Computed values

We ran BEEF-vdW on Pd4CuAu (C2/m) and found that its mean atomic volume is 15.7 Å³ per atom.

We ran DFT-LDA on CuCo5 (Cmmm, No. 65) (remark: doubtful: it includes the strain energy of another functional's geometry) and found that its formation energy per atom is 0.13 eV atom⁻¹.

When Sn9Si2C (P3m1, No. 156) is calculated with PET-MAD-S 1.6 (machine-learned potential), the mean atomic volume is 29.3 Å³ per atom.

When Ca2HfO4 (I4/mmm, No. 139) is calculated with DFT (PBEsol), the calculated E_gap is 3.44 eV.

We ran r2SCAN meta-GGA on MoMn3Te4 (P-43m, No. 215) (remark: doubtful) and found that its mean atomic volume is 29.5 Å³ per atom.

We ran HSE06 hybrid DFT on Co4AsP3S4 (Cm, No. 8) (remark: doubtful: it includes the strain energy of another functional's geometry) and found that its formation energy per atom is -0.57 eV atom⁻¹.

When NbCo4B2 (Cmmm, No. 65) (spins ferromagnetic) is calculated with HSE06 hybrid DFT, the total magnetic moment per atom is 0.90 μB per atom.

We ran optB88-vdW on Y2Ga2Ge2N (I4/mmm, No. 139) (on the lattice of Y2Sc2Ge2N) and found that its average DOS within approximately ±0.2 eV of the Fermi level is 0.342 states/eV per atom.